Formula & Space group & System & Theory & Remark & Result \\
\hline
3C-SiC (space group F-43m) doped with 1.8×10²¹ cm⁻³ B occupying 3.7% of the Si sites & - & periodically repeated neutral dopants, lattice constants fixed at the undoped r2SCAN values, no SOC & r2SCAN meta-GGA & not checked against measurements & E$_V$ − E$_F$ 0.197 eV; E$_C$ − E$_F$ 1.886 eV \\
the gas-phase dissociative electron attachment e⁻ + ZrEtCl3 → ZrCl3 + C2H5⁻ & - & - & ωB97M-V//ωB97X-D3(BJ) & not checked against measurements & thermochemical threshold at 0 K 3.04 eV \\
gas-phase reaction WCl6 + H2 → WHCl5 + HCl & - & - & ωB97M(2)//PBE0-D3(BJ) & not checked against measurements & ΔH_298K for the reaction 68.2 kJ/mol \\
XeF$_2$/NiAl(110), clean surface & - & coverage 1.08 per nm², reacted: split into Xe (unbound) and 2 × F (on Al), 2 Xe-F bonds opened & r²SCAN+rVV10 & - & shortest F_ads–Al_surf bond distance 1.87 Å \\
Ti5Si3 & P63/mcm & (0001) top surface, current along [11-20], single crystal with fully diffuse surfaces & r²SCAN + a Boltzmann size-effect model & not checked against measurements; its bulk resistivity comes from a calculation that missed its lab check & line resistivity at 295 K (5 nm CD, aspect ratio 1) 111 μΩ cm; line resistivity at 295 K (10 nm CD, aspect ratio 1) 84.9 μΩ cm; line resistivity at 295 K (20 nm CD, aspect ratio 1) 72.2 μΩ cm \\
third transition structure along the aqueous pathway for H$_3$PO$_4$-facilitated Si–N scission by water in silicon nitride modeled as a Si(OH)$_3$-N(SiH$_3$)$_2$ cluster & - & 3 further explicit waters, etchant at 1 mol/L, associative path; at this point: Si-N breaks & B3LYP-D4/C-PCM & - & length of the Si–N bond to the leaving group 2.336 Å; magnitude of the imaginary frequency ν‡ 170 cm^-1 \\
C & Fd-3m & Cu on C's site, net spin 3 μB at charge 0 and 2 μB at charge -1 & r2SCAN meta-GGA & this method missed its lab check & (0/1-) CTL above the VBM 2.28 eV; (0/1-) CTL below the CBM 2.08 eV \\
4H-silicon carbide & - & N incorporated on the C sublattice, 4H polytype, charge +1, on the C site with 4 Si at 1.88 to 1.90 Å, atom: Si with 3 C at 1.86 to 1.87 Å and 1 N at 1.91 Å, 1.9 Å from the defect & r²SCAN ΔSCF & such values missed their lab check; the frozen core may make Si's shifts 10 to 20% too large & ΔE$_B$(Si 2p) relative to the same site in the perfect lattice 1.10 eV; ΔE$_B$(Si 2p) relative to the perfect-crystal Si site average 1.08 eV; initial-state term of ΔE$_B$(Si 2p) (defective minus perfect crystal, same site) 1.05 eV; screening contribution to the Si 2p binding-energy shift with respect to the corresponding site in the pristine crystal 0.05 eV \\
W(100) slab with a single Br-for-W substitution at 3.1 Å depth & - & - & rev-vdW-DF2 & this method missed its lab check on pure metals; reference state: run without spin, though it may be magnetic & segregation energy E$_{seg}$ with respect to the same type of site at a depth of 4.6 Å (negative if this site is favoured) -0.60 eV \\
Rh$_2$Si & Pnma, orthorhombic & (001) surface, outer planes as cut: Rh/Rh/Si/Rh at depths of 0.0/0.8/1.5/1.7 Å, axes: 5.5 × 3.9 × 7.4 Å & RPBE//rev-vdW-DF2 & not checked against measurements & WF 4.50 eV \\
chlorine substituting for oxygen in amorphous InGaZnO$_4$ with a low density of 5.53 g/cm³ & - & host O site with Zn/In/In/Zn neighbours originally at 2.07/2.09/2.15/2.17 Å & HISS & a learned potential made the glass; not checked against measurements; one site in one model & (1+/1-) CTL below the CBM -0.28 eV \\
β-Si3N4 & P63/m & Fe on Si's site, charge -1, 5 unpaired electrons, no free-carrier scattering, 1e20 defects/cm³, averaged over directions & PBEsol (partly with r²SCAN force constants) + T-matrix and Boltzmann transport & the same calculation in r2SCAN missed its lab check on dopants that give free carriers; the defect's scattering is probably a little low; leaves out scattering by the defect's spin or reorientation; this method makes the pure crystal's conductivity far too high; a defect's relative effect may be much too large & relative decrease in lattice thermal conductivity κ$_L$ at 300 K 52 % \\
hydroxylated (101) surface of α-cristobalite SiO$_2$, 4.9 OH nm⁻², all single silanols & - & reaction O-Hf(NEtMe)3* + H2O + H2O → O-Hf(NEtMe)2(OH)* + HNEtMe + H2O (co-reactant's ligand exchange; following O-H* + Hf(NEtMe)4 → O-Hf(NEtMe)3* + HNEtMe; the grafted Hf is bonded to one O and one OH of the surface), 1.63 nm² simulation cell & r²SCAN+rVV10 & not checked against measurements & E$_{coads}$ of both molecules before reaction, negative = bound -1.33 eV; reaction energy with both reactants and products at infinite separation -0.41 eV; reaction energy at the most stable site found, from separated reactants to separated products -0.62 eV; energy of the adsorbed products relative to the separated reactants, before desorption -1.60 eV; combined desorption energy of both gas-phase products 1.19 eV \\
SiH$_2$Cl$_2$* → SiH$_2$Cl* + Cl* on the Si-terminated CoSi$_2$(111) surface & - & - & RPBE//rev-vdW-DF2 & - & E$_a$,app (from the gas-phase reactant) 1.19 eV \\
Si3Ge (P-4m2) with B on 12.5% of the Ge sites (1.5×10²¹ cm⁻³) & - & ordered alloy, periodic array of neutral dopants, at the undoped r2SCAN lattice, no spin-orbit coupling & HSE06 on r²SCAN geometries & not checked against measurements & free-hole count per dopant 1; computed energy gap of the pure host crystal 0.905 eV \\
Co segregated at the Σ5 (310)[001] symmetric tilt grain boundary in bcc Nb & - & segregation site: most compressed Nb, boundary area per solute atom = 0.86 nm² & r2SCAN meta-GGA & this method missed its lab check; the two sides sheared, so it depends on the coverage & energy of the segregated solute minus that of the solute on a substitutional site in bulk Nb 0.07 eV \\
clean TiN(100) & - & reaction HfCp(NMe2)3 → C11H22HfN3* + H* (by C-H scission, with the H going to the surface's N; HfCp(NMe2)3 = (cyclopentadienyl)tris(dimethylamido)hafnium), 1.16 nm² periodic slab model & rev-vdW-DF2//r²SCAN+rVV10 & r2SCAN+rVV10 missed its lab check on barriers; crowded by its periodic images & E$_a$ from the adsorbed state 1.23 eV; ΔE$_{TS}$ (vs. separated reactants) -0.42 eV \\
octafluorocyclobutane adsorbed on bare Pt(111) & - & coverage 0.94 per nm², intact & r²SCAN+rVV10 & this method missed its lab check & adsorption energy E$_{ads}$ (negative = exothermic) -0.48 eV \\
appearance of H⁺ from gaseous MoO$_2$H$_2$ under electron impact (co-products: MoO$_2$H + 2 e⁻) & - & - & r²SCAN-D4//ωB97X-D3(BJ) & not checked against measurements & thermochemical threshold at 0 K 16.59 eV \\
amorphous In-Ga-Zn oxide (In:Ga:Zn = 4:1:1) & - & Ga atom (bonded to 5 O at 1.85 to 2.07 Å) (the lower in coupling of 2 such), defect-free, quenched sample 2 & LAK on r²SCAN geometries & such values missed their lab check; a learned potential made the glass & NQCC C_Q for Ga-71 -12.3 MHz \\
the reaction W(N(CH3)2)2* → W(N(CH3)2)* + N(CH3)2* on Si-terminated tetragonal WSi2(112) & - & - & harmonic transition-state theory on optB88-vdW//rev-vdW-DF2 & the same calculation in rev-vdW-DF2 missed its lab check on barriers & log10(k$_f$/s⁻¹) at 200 °C 10.6; log10(k$_f$/s⁻¹) at 300 °C 11.2; log10(k$_f$/s⁻¹) at 400 °C 11.7; log10 of the reverse reaction rate per site in s⁻¹ at unit coverages and 300 °C 7.6 \\
NH3 adsorbed on fluorinated anatase TiO2(101), with 5.2 terminal F and 5.2 bridging F per nm² & - & coverage 0.86 per nm², intact & r²SCAN+rVV10 & - & shortest N_ads–Ti_surf bond distance 2.24 Å; minimum H-bond length, adsorbate N-H···F (H···acceptor distance) 2.12 Å; largest Δr(N–H) upon adsorption 0.004 Å \\
surface reaction NbI$_2$* + H* → NbI* + HI* on the Si-terminated NbSi$_2$(10$\bar{1}$2) surface & - & - & rev-vdW-DF2 & this method missed its lab check; the surface itself rearranges; a lower path, on which other bonds change too, may exist & activation barrier from reactants adsorbed at infinite separation 2.51 eV \\
single Mn atom on unsupported 1H-phase WSe$_2$ monolayer with one W atom removed & - & adsorption site on approach from below & r²SCAN+rVV10 & - & Q$_B$(Mn) 0.98 e; Hirshfeld atomic spin moment, Mn 2.89 μB; N↑ − N↓ 1 μB; distance of closest approach between Mn and Se atoms 2.43 Å; distance of closest approach between Mn and W atoms 3.20 Å \\
gas-phase reaction Si(CH3)3(OCH(CH2N(CH3)2)(CH3)) → Si(CH3)3(OC(CH2)(CH3)) + HN(CH3)2 & - & - & PBE0-D3(BJ) & not checked against measurements & ΔH_298K of reaction 64.4 kJ/mol; ΔS$_{rxn}$ (298 K, 1 bar) 193 J/(mol K) \\
GaP & F-43m & As on Ga's site at the coherent twin boundary on (111), a rotation twin, charge 0 & PBEsol on rescaled r²SCAN geometries (VASP) & not checked against measurements & segregation energy at the site closest to the fault plane (negative = bound) -0.051 eV; minimum segregation energy among sites near the fault, negative if attractive -0.137 eV \\
gas-phase ligand exchange Ru(CH3)Cp(CO)2 + AlH3 → RuHCp(CO)2 + AlH2(CH3) & - & - & transition-state theory with Eckart tunneling on r²SCAN-D4//ωB97X-D3(BJ) & not checked against measurements & log10(k$_∞$/cm³ molecule⁻¹ s⁻¹) at 100 °C -24.3; log10(k$_∞$/cm³ molecule⁻¹ s⁻¹) at 200 °C -22.0; log10(k$_∞$/cm³ molecule⁻¹ s⁻¹) at 300 °C -20.5; log10(k$_∞$/cm³ molecule⁻¹ s⁻¹) at 400 °C -19.4 \\
wet-etch step in which aqueous NH$_2$OH, reacting through its O, breaks the Si-O bond of Si(OH)$_2$F-OSiH$_3$ (cluster model for SiO$_2$) & - & 3 additional explicit H₂O, etchant at 1 mol L⁻¹, alternative pathway (associative) rather than the lowest found & DLPNO-CCSD(T)/CBS//B3LYP-D4 plus ωB97M-V/SMD solvation & this method missed its lab check & overall free-energy barrier ΔG‡ (25 °C, largest climb from the reactants or any earlier minimum) 89.1 kJ/mol \\
gas-phase ion-pair process e + ClNO$_2$ → ClNO⁺ + O⁻ + e with the cation as an ion–neutral complex & - & - & B2GP-PLYP-D3(BJ)//ωB97X-D3(BJ) & not checked against measurements & thermochemical threshold at 0 K 12.05 eV \\
layered hexagonal phase of Ga$_{0.75}$Sc$_{0.25}$N with a gadolinium cation fraction of 8.33%, constrained to stay flat & - & fully relaxed, single Ga$_{32}$Sc$_{12}$Gd$_4$N$_{48}$ SQS & r²SCAN+rVV10 & - & CN_eff(Ga) 3.9; average bond length of Ga 1.994 Å; CN_eff(Gd) 4.7; average bond length of Gd 2.265 Å; CN_eff(Sc) 4.6; average bond length of Sc 2.127 Å \\
gas-phase reaction Al(CH3CH(CH3)O)(C2H5)2 → Al(CH3CH(CH3)O)(C2H5)(CH2) + CH3 & - & - & RPBE//PBE0-D3(BJ) & not checked against measurements & ΔH_298K of reaction 309.4 kJ/mol \\
gas-phase dissociative electron attachment e⁻ + ZrMeF3 → ZrMeF2⁻ + F & - & - & ωB97M-V//ωB97X-D3(BJ) & not checked against measurements & thermochemical threshold at 0 K 6.06 eV \\